Simulation summary

tetragonal titanium iridium cobalt germanide (TiIrCoGe) (I-4m2, No. 119) (+2% uniaxial strain along [001], other dimensions held) was studied in PBEsol (remark: without LO-TO splitting), where its highest-frequency Γ mode without LO–TO splitting equals 289 cm-1.